First-principles data

compound & symmetry & case & theory & remark & result \\
\hline
extra lanthanum atom in compacted amorphous SiO₂ & - & charge +1, mean over cells & PBEsol on r²SCAN geometries & not checked against measurements; the glass is a bond-switching model & migration barrier over 10 Å from the lowest-energy site 2.79 eV \\
rutile titania & P4₂/mnm & Pt_Ti, charge -2, atom: Pt with 6 O at 2.02 to 2.05 Å, part of the defect & PBEsol ΔSCF on r²SCAN geometries & such values missed their lab check, which had only other elements; the ground state's spin is unsure; less sure, as charge may have moved towards the hole & Pt 4f XPS chemical shift vs. Pt on the Ti site (q = 0) -1.91 eV \\